[r²SCAN ΔSCF] disilicon dinitride oxide (Si2N2O) (Cmc2_1), nitrogen monovacancy, charge +3, atom: O with 3 Si at 1.76 to 1.93 Å, 4.6 Å from the defect (remark: such values missed their lab check; metastable, as the same atoms form a lower defect; a lower, rearranged state exists): core-level O 1s binding-energy shift (relative to the perfect crystal) = 2.73 eV, initial-state part of the O 1s shift (relative to the perfect crystal) = 3.15 eV, final-state (screening) part of the O 1s shift (relative to the perfect crystal) = -0.42 eV